Computed values

1. monoclinic CuAgTl2Br6 in P2_1/c: r²SCAN+U+rVV10 zz component of the Tl electric-field-gradient tensor in its principal axis system 3.64 ×10²¹ V/m², EFG asymmetry parameter η at the Tl site 0.97, zz component of the Ag electric-field-gradient tensor in its principal axis system -1.97 ×10²¹ V/m², EFG asymmetry parameter η at the Ag site 0.21, zz component of the Cu electric-field-gradient tensor in its principal axis system -4.72 ×10²¹ V/m², EFG asymmetry parameter η at the Cu site 0.02
2. C15 Laves phase Ir2Ce: r2SCAN zz component of the Ce electric-field-gradient tensor in its principal axis system 0.00 ×10²¹ V/m²